DFT results

Compound; Symmetry; Functional; Result
NaInGe2; C222_1; r2SCAN+rVV10; "shear elastic modulus 33 GPa; elastic modulus (E) 81 GPa"
Bi2ZnSnO8; C2/c; DFT (r2SCAN); magnetization M 0.00 μB/atom